Calculated properties

When HfCl4 adsorbed on a full inhibitor layer of acetic acid (bound by AcOH + OH* → C2H3O2* + H2O; 5.6 per nm²), less one molecule per cell, on Cu2O(100) with 5.6 bridging OH per nm² (a model of copper's native oxide) (1.43 nm² cell, gas at 10 Pa) is calculated with transition-state theory on optB88-vdW//r2SCAN+rVV10 (remark: not checked against measurements; with estimated vibrations), the log10 of the equilibrium site occupancy (fraction of sites) by the intact molecule at 250 °C, neglecting reactions is 0.0.

When Al(N(CH3)2)3 adsorbed on Al/Rh-terminated RhAl(110) precovered with 12.4 F per nm² (surface cell area 1.77 nm²) is calculated with optB88-vdW//rev-vdW-DF2 (remark: the same calculation in rev-vdW-DF2 missed its lab check on clean surfaces; the surface itself rearranges; the layer rearranges into a higher form than its reference, and a lower one may exist; an adsorbed state may be short-lived; the layer has a lower arrangement that the search missed; may include a further rebuilding of the surface), the E_ads (negative if bound) is -3.34 eV.

We ran scalar-relativistic PBE0 on an isolated pair of neutral As and Pd atoms (lowest electronic state found, spin-unrestricted) (remark: unlike r2SCAN's) and found that its net unpaired electron count at an internuclear distance of 1.6 Å is 3 and its net unpaired electron count at an internuclear distance of 1.8 Å is 3.

We ran HSE06 at r2SCAN's lattice on Au on Si's site next to C on Si's site in diamond cubic Si (Fd-3m) (charge 0, Cs but nearly C3v symmetry) and found that its average C–Si bond length (3 bonds of the defect C, 64-site supercell, single k-point) is 1.944 Å.

When SiMeCl3 adsorbed on bare Cu(111) (coverage 1.14 per nm², reacted: split into SiCH3Cl2 (on Cu) and Cl (on Cu), 1 Si-Cl bond opened) is calculated with r2SCAN+rVV10 (remark: this method missed its lab check; other products may be lower), the energy of reactive adsorption from the gas phase, negative for exothermic adsorption is -1.31 eV.

We ran HSE06 on r2SCAN geometries on an O atom (neighbours Zn at 2.00 Å (which has 4 O), Zn at 2.04 Å (4 O), In at 2.14 Å (5 O), In at 2.20 Å (4 O); 3.53 Å from the defect) at an O vacancy holding one H (charge 0; as H on metal; the missing O was bonded to 3 In and 1 Zn; nearest metals In at 1.8 Å, Zn at 2.2 Å, In at 2.5 Å, In at 2.7 Å and In at 2.8 Å) in a-InGaZnO4 (low density, 5.53 g/cc) (remark: a learned potential made the glass; it may ionize in a larger cell; this form is never the stable one in HSE06) and found that its s contribution to the local spin moment in the PAW sphere is 0.011 electrons and its p spin population ρp inside the atom's PAW sphere is 0.072 electrons.

We ran r2SCAN+rVV10 on a shorted capacitor of tetragonal (P4mm) BaTiO3 (001) between Ag(001) electrodes (16 cation planes thick, ending in TiO2 below and BaO above, fcc Ag strained to fit the film, abrupt single-domain model, polarized toward the top interface, planes counted from the interface that the polarization points away from) (remark: not checked against measurements) and found that its mean cation Bader charge q_Bader in cation plane 13 is 2.28 e, its mean cation Bader charge q_Bader in cation plane 14 is 1.56 e, its mean cation Bader charge q_Bader in cation plane 15 is 2.27 e and its mean cation Bader charge q_Bader in cation plane 16 is 1.54 e.

When a 5-layer stack of MoS2 in AbA BaB AcA CaC AcA stacking (stacking written from the bottom layer up, anion sites capitalized) is calculated with r2SCAN+rVV10, the perpendicular separation of neighbouring atomic planes across the gap between layers 1 and 2 from the bottom is 3.117 Å, the perpendicular separation of neighbouring atomic planes across the gap between layers 2 and 3 from the bottom is 3.088 Å, the perpendicular separation of neighbouring atomic planes across the gap between layers 3 and 4 from the bottom is 3.107 Å and the perpendicular separation of neighbouring atomic planes across the gap between layers 4 and 5 from the bottom is 3.116 Å.

When the gas-phase reaction SiH3Br → SiH2 + HBr is calculated with CCSD(T)//ωB97M-V (remark: the same calculation in ωB97M-V missed its lab check on main-group barriers; the saddle lies below the separated products), the single-step activation enthalpy at 298 K is 292.3 kJ/mol.

We ran rev-vdW-DF2 on Si-terminated C54-TiSi2(111) with one Ti atom 4.7 Å below the surface replaced by O (axis convention a < b < c, O relaxes away from the substitutional site) (remark: this method missed its lab check on pure metals; the clean surface is partly reconstructed) and found that its substitutional formation energy E_f (μ_O from gaseous H2O minus H2, μ_Ti from bulk solid Ti) is 3.37 eV.

When one added water molecule (whole or as two hydroxyls) in amorphous In-Ga oxide (In:Ga = 3:1) (at a site beside a void where it rests at charge 0 as two hydroxyls, with O bonded to In at 2.17 Å, In at 2.21 Å, In at 2.23 Å, and O bonded to Ga at 1.86 Å, Ga at 2.17 Å) is calculated with DFT (r2SCAN) (remark: a learned potential made the glass; not checked against measurements, and a related check on crystals missed; one site in one model), the energy difference ΔE (two hydroxyls minus intact molecule) is -0.18 eV.

When the reaction Ir(CH2CHCH2)* → Ir* + CH2CHCH2* on IrAl(110) is calculated with non-spin-polarized r2SCAN+rVV10//rev-vdW-DF2 in VASP (remark: the same calculation in rev-vdW-DF2 missed its lab check; these minima needn't be the lowest), the intrinsic forward barrier from the minimum immediately before the transition state is 0.632 eV and the reverse barrier from the local minimum just after the transition state is 0.265 eV.

We ran rev-vdW-DF2 on the band of the antisymmetric deformation of CH3 bonded to Ru and Si (the lower in wavenumber of 2 such; 2 modes per cell) at the reacting site before the step Cl* + SiMe3* → SiMe3Cl (earlier: SiMe3Cl dissociates at its bond to Cl) on clean Ru(0001) surface (cell area 1.0 nm²) (remark: such values missed their lab check in r2SCAN+rVV10) and found that its intensity-weighted average harmonic wavenumber is 1289 cm^-1.

We ran r2SCAN+rVV10 on the reaction SiHCl3(g) → SiHCl2* + Cl* (dissociative adsorption; SiHCl2 goes to the As atom and Cl to the Si atom) at the two atoms of one dimer (bare Si and bare As) on H-terminated Si(001)-(2×1) except at the reaction site (2.36 nm² surface cell) and found that its zero-point energy correction to the activation energy from the adsorbed state is -0.01 eV, its change in the transition-state energy on including ZPE, versus separated reactants is 0.00 eV, its zero-point vibrational energy (ZPVE) correction to the adsorption energy of the reactant before it reacts is 0.01 eV and its zero-point energy correction to the reaction energy from the separated reactants to the product is 0.01 eV.

When gaseous Si(O)MeF (name: fluoro(methyl)oxosilicon) is calculated with binary-encounter-Bethe (BEB) theory on Hartree-Fock orbitals with an ωB97M-V threshold (remark: not checked against measurements), the total electron ionization cross section at 12 eV is 0.161 Å², the total electron ionization cross section at 15 eV is 0.689 Å², the total electron ionization cross section at 20 eV is 2.03 Å², the total electron ionization cross section at 30 eV is 4.52 Å², the total electron ionization cross section at 50 eV is 6.89 Å² and the total electron ionization cross section at 70 eV is 7.63 Å².

When gaseous Mo(PF3)3 (name: tris(trifluorophosphine)molybdenum) is calculated with ωB97X-D3(BJ), the centre-to-ligand Mo–P distance is 2.190 Å and the P–Mo–P angle is 88 deg.

We ran r2SCAN+rVV10 on an F atom (bonded to Mo; F-Mo 1.84 Å) of intact adsorbed MoF6 on fully oxygen-covered TiN(111), with the O adatoms extending the N sublattice and a third of them carrying H (adsorption density 1.08 nm⁻²) (remark: an idealized termination; may be in another magnetic state; a bond of the surface opens) and found that its z − z(top heavy atom of the adsorbate-free surface) is 3.5 Å.

When the initial uptake of tricarbonyl(2,3-dimethylbutadiene)ruthenium after the inhibitor pyridine (100 Pa; a full layer wherever it stays) on bare Cu(111) versus methylated amorphous SiO2 (a model of SiOCH), with 2.8 Si-CH3 and 1.4 OH per nm² (10 Pa precursor partial pressure) is calculated with transition-state theory on r2SCAN+rVV10 (no better than guessing on published processes) (remark: this method missed its lab check on sticking probabilities; first steps on ideal surfaces, not a film's selectivity; one patch of a glass that a learned potential made; the limits are for a further step that takes 1 s or no time; the slab may have a lower form; this approach missed its lab check on selectivity; uptake on Cu(111) may be too low; uptake on SiOCH may be too low), the minimum log10 ratio of the uptake rate on Cu(111) to that on SiOCH at 250 °C is -21.9 and the upper limit of log10 of the uptake rate on Cu(111) over that on SiOCH at 250 °C is -20.3.

When the reaction O-MoCl4* + AlEt3 → O-MoEtCl3* + AlEt2Cl (ligand swap with a co-reactant; following O-H* + MoCl5 → O-MoCl4* + HCl; the grafted Mo is bonded to one O of the surface) on α-cristobalite SiO2(101) with 4.9 Q3 silanols (single Si-OH) per nm² (1.63 nm² surface cell) is calculated with rev-vdW-DF2//r2SCAN+rVV10 (remark: not checked against measurements), the overall reaction energy, from separated reactants to separated products is -0.87 eV, the E_rxn at the most stable site found (separated products vs. separated reactants) is -0.94 eV, the reaction energy ΔE, separated reactants → adsorbed products (before desorption) is -2.03 eV and the energy of desorption of the gaseous product is 1.16 eV.

We ran ωB97M-V//PBE0-D3(BJ) on gaseous Co(hfac)2 (hfac: hexafluoroacetylacetonato) and found that its energy of the doublet relative to the quartet is 41.3 kJ/mol.

We ran DFT (r2SCAN) on near-interface V_O, monoclinic HfO2(001) on amorphous SiO2 (a-SiO2 side, 6.2 Å from interface 1, site with 2 Si nearest neighbors) (remark: one site in one model; includes a wider rearrangement of the stack; not converged with the cell's size; the same calculation in HSE06 missed its lab check) and found that its thermodynamic transition level ε(+2/0) referenced to the valence band maximum of monoclinic HfO2 is 1.45 eV.

We ran ωB97M-V without VV10//ωB97X-D3(BJ) on gaseous Mo(cod)(CO)4 (name: tetracarbonyl(1,5-cyclooctadiene)molybdenum) and found that its permanent dipole moment is 4.77 D.

We ran HSE06 on r2SCAN geometries on a Zn atom (bonded to 4 O at 1.94 to 2.00 Å) (the higher in coupling of 2 such) in amorphous oxide with a metal composition of In:Ga:Zn = 3:1:2 (pristine, quenched model 2) (remark: such values missed their lab check; a learned potential made the glass) and found that its ⁶⁷Zn quadrupole coupling C_Q (eQV_zz/h) is 30.5 MHz.

We ran CCSD(T)//ωB97X-D3(BJ) on gaseous GeH3(OMe) (name: methoxygermane) (remark: not checked against measurements) and found that its vertical ionization potential is 10.29 eV and its adiabatic ionization energy is 9.74 eV.